DFT results

## gaseous Ba(hfac)2, hfac: hexafluoroacetylacetonato
PBE0-D3(BJ) results
Ba-L bond length (L bound through O): 2.558 Å
central Ba atomic charge from intrinsic atomic orbitals: 1.89 e
Q_Bader of the central Ba: 1.74 e